DFT results

Calculations on Hf-on-Al substitutional defect near the amorphous HfO₂/amorphous Al₂O₃ heterointerface (5.1 Å from interface 1 in a-Al₂O₃, coordinated by 5 O) with HISS (remark: one site in one model; shallow levels aren't counted) yield a Fermi-level-independent charge state in the band gap of amorphous HfO₂ of 1 e. Calculations on a single Cr adatom on bare Si(100), with buckled dimers (p(2×2)) with PBEsol (remark: the same calculation in r2SCAN+rVV10 missed its lab check on barriers; the adatom is metastable, as it's lower once it enters or rearranges the surface; probably depends on the cell's size) yield an Ea for hopping along the fast-diffusion direction of 0.621 eV. Calculations on a Ge substitutional on Si paired with a C substitutional on Si in beta-silicon nitride (charge -1, spin 1/2, about C1 symmetry, nucleus: Si with 4 N at 1.72 to 1.75 Å, 2.75 Å from the atom with the most spin) with DD-PBE0 on HSE06 geometries yield a local spin population from Voronoi analysis of 0.012 electrons. With r2SCAN+rVV10, we obtain for a free-standing (101) slab of tetragonal (P42/nmc) ZrO₂ with 6 cation layers (indexed on a 3.6 × 3.6 × 5.2 Å cell, with 2 H2O taken up on each face, doped with 2 N for O and 1 O vacancy per 45 Å² cell, dopants in the outermost cation layer) (remark: not checked against measurements) a reaction energy for N doping by NH₃ with H₂O given off of 1.289 eV per N. With HSE06 + transition-state theory with a kT/h prefactor, we obtain for an O vacancy near the interface of HfSiO4 on Si(001) (0.4 Å into the amorphous HfSiO4 from interface 1, the upper (001) face of Si against HfSiO4, total charge +2, reaction: H in the O vacancy + H on a nearby anion → the vacancy + H2) (remark: one path at one site in one model; the reactants have a lower arrangement; not checked against measurements) a base-10 logarithm of the zero-point-corrected forward rate in s⁻¹ at 125 °C of 2.3 and a base-10 logarithm of the zero-point-corrected forward rate in s⁻¹ at 400 °C of 6.9. Calculations on the reaction SiCl3F* → SiCl3* + F* on Si-terminated ZrSi2(021) (axes c < a < b) with rev-vdW-DF2 (remark: not checked against measurements) yield a reaction energy with each species adsorbed separately of -1.03 eV. With HISS, we obtain for a W substitutional on Hf in ferroelectric orthorhombic hafnia (μ_tot(q = +2) = 0 μB, μ_tot(q = +1) = 1 μB) (remark: such values missed their lab check) a relaxation energy in charge state +2, from the equilibrium geometry of charge state +1 of 1.05 eV, a mean number of phonons emitted (Huang–Rhys factor) on relaxing in charge state +2 from the charge +1 geometry of 22, an effective vibrational energy ħΩ of the charge +2 state along the +2/+1 configuration coordinate of 40 meV, a relaxation energy in charge state +1, from the equilibrium geometry of charge state +2 of 1.07 eV, a mean number of phonons emitted (Huang–Rhys factor) on relaxing in charge state +1 from the charge +2 geometry of 23 and an effective vibrational energy ħΩ of the charge +1 state along the +2/+1 configuration coordinate of 39 meV. Calculations on the reaction CH3OH* → CH2OH* + H* on Ir(100) with optB88-vdW//rev-vdW-DF2 (remark: not checked against measurements) yield a reaction energy with each species adsorbed separately of -0.41 eV. With rev-vdW-DF2//r2SCAN+rVV10, we obtain for the removal of one surface atom as Ge(g) on Ge(110) surface with each top-layer Ge bonded to one H, after 4.4 O/nm² are adsorbed (in-plane supercell area: 1.36 nm2) (remark: not checked against measurements; an upper bound) a ΔE_removal at the most favorable site found, with any ligands drawn from the surface of 6.15 eV. With r2SCAN+rVV10 on rescaled rev-vdW-DF2 geometries, we obtain for subsurface interstitial Si under the stepped Mo(321) surface (1.8 Si atoms/nm², most stable site 2.15 to 4.3 Å deep) (remark: the same calculation in rev-vdW-DF2 missed its lab check on pure metals; metastable, as a structure with a displaced host atom lies over 1 eV lower) an absorption energy (Si taken from solid Si, negative if exothermic) of 5.46 eV and an energy relative to the Si adatom of 7.13 eV. With HSEsol, we obtain for a Li substitutional on Zn paired with a Li substitutional on Zn in wurtzite zinc(II) oxide [P6₃mc, hexagonal] (lowest formation energy configuration for each q) (remark: not checked against measurements) a lowest eigenvalue of the elastic dipole tensor in charge state -1, with the Fermi level at the VBM (positive for lattice expansion) of -3.8 eV, an intermediate principal value of the elastic dipole tensor (positive = expansive) for charge state -1, Fermi level at the VBM of -3.4 eV and a maximum principal elastic dipole, charge -1, EF − E_VBM = 0 (positive for expansion) of -2.8 eV. With HSE06 ΔSCF on r2SCAN+rVV10 geometries, we obtain for a Cl atom (in Cl2OW; bonded to W) of reacted WOCl4 (split into Cl2OW (on Al and O) and 2 × Cl (on Al)) on clean (0001) face of Al₂O₃ in the alpha phase (adsorbed at an areal density of 0.73/nm²) (remark: not checked against measurements; other products may be lower; less sure, as electrons probably drifted into a level that the hole pulls down) a chemical shift ΔEb of the chlorine 2p3/2 binding energy relative to chlorine bonded to tungsten in WOCl₄ vapour of -1.65 eV. With harmonic transition-state theory on rev-vdW-DF2, we obtain for the decomposition of surface-bound Al(N(CH₃)₂)(C5H5) into adsorbed Al(N(CH₃)₂) and cyclopentadienyl fragments on the (110) face of CoAl terminated by aluminum and cobalt (remark: this method missed its lab check on barriers; an adsorbate's ring lies on the surface, and has nearly left its metal) a log10(k1/s⁻¹), forward step, T = 200 °C of 9.2, a log10(k1/s⁻¹), forward step, T = 300 °C of 10.0 and a log10(k1/s⁻¹), forward step, T = 400 °C of 10.6. With r2SCAN, we obtain for Mg-substituted AlSb (F-43m, Al-site dopant fraction 6.25%, dopant concentration 1.1×10²¹ cm⁻³) (periodic dopant array, charge state q = 0, cell fixed to the undoped r2SCAN+rVV10 lattice, no SOC) (remark: the same calculation in HSE06 missed its lab check) a theoretical bandgap shift upon doping, measured between the host-like band edges of -0.014 eV. Calculations on a C atom (bonded to O and Mo, and to Pd of the surface; one of 2 alike) of intact adsorbed Mo(CO)6 on uncovered (111) face of palladium (adsorbed at an areal density of 0.95/nm²) with r2SCAN ΔSCF on r2SCAN+rVV10 geometries (remark: its lab check passed, but had no case like this; at best metastable, as a reacted form is lower) yield an EB(C 1s) (EF = 0, calibrated to one experimental line) of 285.70 eV. Calculations on a surface Ti atom (bonded to 5 O, and to O of the adsorbate; 0.9 Å below the adsorbate-free surface's top heavy atom; one of 2 alike) beside intact adsorbed W(CO)6 on pristine (101) facet of anatase TiO₂ (adsorbed at an areal density of 0.86/nm²) with HSE06 ΔSCF on r2SCAN+rVV10 geometries (remark: its lab check passed, but had no case like this; less sure, as electrons probably drifted into a level that the hole pulls down; less sure for a transition metal in a compound) yield a XPS chemical shift of Ti 2p3/2 from the substrate component of -0.17 eV. Calculations on a free-standing (101) film of 6 cation layers cut from tetragonal (P42/nmc) ZrO2 (indexed on a 3.6 × 3.6 × 5.2 Å cell, bare, doped with 1 Al for Zr and 1 F for O per 45 Å² cell, dopants in the second cation layer) with LDA on r2SCAN+rVV10 geometries (remark: the same calculation in r2SCAN+rVV10 missed its lab check) yield an Al segregation energy with respect to the middle of the slab (negative values favor segregation) of -0.168 eV per Al. Calculations on polar o-HfO₂ with 12.5% of the cations replaced by Sc and 3.12% of the O sites left vacant as compensation (on a (111) polar-phase template at -2% epitaxial strain, in its own energetically favored orientation, one Hf₂₈Sc₄O₆₂ quasirandom configuration) with PBEsol (remark: not checked against measurements) yield a smallest pseudocubic lattice constant of 5.007 Å, a bpc (apc ≤ bpc ≤ cpc) of 5.033 Å and a longest pseudocubic lattice parameter of 5.154 Å. With r2SCAN, we obtain for an extra Ge atom in phosphosilicate glass with one P to eight Si (charge 0, mean over cells) (remark: the glass is a bond-switching model) a Q_Bader(Ge) at the initial minimum of the migration path of 1.41 e, a total magnetic moment in the initial state of migration of 0.0 μB, a closest-atom distance from Ge at the starting site for migration of 1.82 Å and an E_strain(IS) of the amorphous host, migration of 6.73 eV. With RPBE on r2SCAN geometries, we obtain for K diffusion by exchange with a vacancy in dimolybdenum carbide [Pbcn, orthorhombic] (replacing molybdenum, paired with a molybdenum vacancy, with a < c < b) (remark: not checked against measurements; activation energies built on it missed their lab check) an energy barrier for migration parallel to [201̄] of 4.44 eV, an upper bound on the 3D migration barrier of 4.57 eV and a highest saddle-point energy for solute jumps, relative to the most stable solute–vacancy pair of 3.65 eV. With B3LYP-D4/C-PCM, we obtain for the aqueous cleavage of the Si-O bond of Si(CH3)2-O in the ring Si(CH3)2O(SiH2O)2 (a cluster model of a low-k organosilicate) by HF2⁻ (3 further explicit waters, etchant at 1 mol/L, associative path) (remark: this method missed its lab check) a Gibbs free energy rise ΔG (25 °C, between the two barrier-defining points of ωB97M-V) of 89.8 kJ mol⁻¹. Calculations on the Al-O bond-breaking reaction in wet etching of Al silicate by aqueous HCl (cluster model Al(OH)₂(H₂O)-OSi(OH)₃) (microsolvated by 3 additional H2O, c(preassociated etchant) = 1 mol/L, entering ligand first adds to the metal center) with LC-ωPBE-D3(BJ)/SMD//B3LYP-D4 (remark: this method missed its lab check; the change with temperature is unreliable; the metal has fewer neighbors than in many solids, so may react far more easily than its film; the metal may hold too few waters; ωB97M-V's barriers on metals are below measured ones; forms with a further bridge, which can be much lower, were left out) yield a per-bond log10 TST rate (rate in s⁻¹) for 1 M preassociated etchant at T = 80 °C of 4.1. Calculations on an In atom (bonded to 5 O; 3.87 Å from the defect) at an O vacancy holding one H (charge -1; as H on metal; the missing O was bonded to 2 In and 1 Ga; nearest metals Ga at 1.5 Å, In at 1.8 Å, In at 2.3 Å, Ga at 3.0 Å and Ga at 3.3 Å) in amorphous InGaO_x (In/Ga = 1/1) with r2SCAN (remark: such values missed their lab check, which had only other elements; a learned potential made the glass; it may ionize in a larger cell; metals trap two of the electrons, and in HSE06 such forms are almost never as stable as charge +1) yield a C_Q(¹¹⁵In) of 296 MHz and a quadrupolar asymmetry parameter ηQ of 0.88. With HSE06, we obtain for vanadium (V, which isn't a vacancy) on Sb's site in orthorhombic Sb2Se3 [Pnma] (on the 4c site with 5 Se neighbours at a mean 2.84 Å) a nearest-neighbor V-Se distance (charge state +1) of 2.23 Å, an off-center displacement of V (charge state +1) of 0.72 Å, a nearest-neighbor V-Se distance (charge state 0) of 2.38 Å, an off-center displacement of V (charge state 0) of 0.45 Å, a nearest-neighbor V-Se distance (charge state -1) of 2.56 Å and an off-center displacement of V (charge state -1) of 0.23 Å. Calculations on an Al vacancy paired with O at an interstitial site in Cu₃Al [Pmmn, orthorhombic] (a < b setting) with RPBE + defect scattering theory (remark: not checked against measurements; only metastable, as the same atoms are lower as a pair) yield an average residual resistivity per at.% over crystal directions, dilute limit of 14.8 μΩ cm per at.%. With r2SCAN molecular dynamics, we obtain for the recoil ejection of F from the surface of fluorinated bixbyite In2O3(111), with 10.1 F per nm² (outermost F atom with 1 F-In bond to the surface, 4.362 eV recoil along the outward surface normal, 1.78 nm² cell, 0 K, single trajectory) a kinetic energy of F along the surface normal at t = 8.41 fs of 3.29 eV, a kinetic energy of F along the surface normal at t = 18.72 fs of 1.99 eV, a kinetic energy of F along the surface normal at t = 31.9 fs of 1.23 eV, a kinetic energy of F along the surface normal at t = 45.11 fs of 0.93 eV and a kinetic energy of F along the surface normal at t = 62.72 fs of 0.77 eV. Calculations on the reaction O-H* + GaBr3 → O-GaBr2* + HBr (first ligand exchange) on hydroxylated (010) surface of β-Ga₂O₃ with terminal and bridging OH densities of 5.8 and 5.8 nm⁻², respectively (1.37 nm² simulation cell) with transition-state theory on ωB97M-V//r2SCAN+rVV10 (remark: r2SCAN+rVV10 missed its lab check on barriers; a lower path may exist; the products lie above the transition state; the saddle may be that of another motion; this method's largest rise lies between other states) yield a base-10 logarithm of the rate constant (s⁻¹) at 100 °C, with an intermediate as the initial state of 4.6, a base-10 logarithm of the rate constant (s⁻¹) at 200 °C, with an intermediate as the initial state of 6.6, a base-10 logarithm of the rate constant (s⁻¹) at 300 °C, with an intermediate as the initial state of 7.9 and a base-10 logarithm of the rate constant (s⁻¹) at 400 °C, with an intermediate as the initial state of 8.8. Calculations on H at an interstitial site paired with a W substitutional on Hf in HZO [Pc, monoclinic] (polar orthorhombic phase, Hf and Zr in alternate (001) planes, charge +1, spin 1, about C1 symmetry, nucleus: Hf with 7 O at 2.04 to 2.26 Å, 3.48 Å from the atom with the most spin) with DD-PBE0 on HSE06 geometries (remark: hardly checked against measurements for such a metal; the isotropic part lacks core polarization) yield a ¹⁷⁷Hf Fermi contact hyperfine interaction of 6.73 MHz and a ¹⁷⁷Hf anisotropic hyperfine parameter b (A∥ = a + 2b) of 0.35 MHz. With HSE06, we obtain for N replacing O, plus added H, near the interface of an amorphous HfO₂ layer on amorphous InGa₃Zn₂O₈ (distance from interface 1 into the amorphous InGa₃Zn₂O₈: 0.6 Å) (remark: one site in one model; the glass itself may hold the carrier; the passivant doesn't stay bonded at the defect; includes a wider rearrangement of the stack; this method missed its lab check) a (+5/+4) charge transition level above the a-InGa₃Zn₂O₈ VBM of 2.32 eV, a (+5/0) charge transition level above the a-InGa₃Zn₂O₈ VBM of 2.40 eV and a (+4/0) charge transition level above the a-InGa₃Zn₂O₈ VBM of 2.41 eV. With HSE06 (partly with r2SCAN force constants) + T-matrix and Boltzmann transport, we obtain for a Ru substitutional on Al in 2H-aluminum nitride (q = -2, S = 3/2, n_def = 1×10²⁰ cm⁻³, without phonon–carrier scattering, orientational average) (remark: the same calculation in r2SCAN missed its lab check on dopants that give free carriers; the defect's scattering is probably a little low; leaves out scattering by the defect's spin or reorientation) a κph at T = 200 K of 145 W m⁻¹ K⁻¹, a κph at T = 400 K of 90.7 W m⁻¹ K⁻¹ and a κph at T = 600 K of 68.2 W m⁻¹ K⁻¹. With PBE0-D3(BJ)//ωB97X-D3(BJ), we obtain for the reactant complex of the gas-phase protolysis NbH3Cp2 + HCl → NbH3CpCl + CpH (singlet spin state) (remark: not checked against measurements) a ΔH(298 K) relative to separated reactants of -33.4 kJ mol⁻¹. With r2SCAN, we obtain for a Ga atom (bonded to 4 O; 3.91 Å from the defect) at an O vacancy holding two H (charge +2; as one H on metal and a hydroxyl; the missing O was bonded to 2 Ga and 1 Zn; nearest metals Ga at 1.9 Å, Ga at 2.2 Å, Zn at 2.6 Å, Ga at 3.0 Å and Ga at 3.6 Å) in a-InGaZnO (In:Ga:Zn = 1:4:1) (remark: such values missed their lab check; a learned potential made the glass) a ⁷¹Ga quadrupole coupling C_Q (eQV_zz/h) of 16.8 MHz and a quadrupolar asymmetry parameter ηQ of 0.63.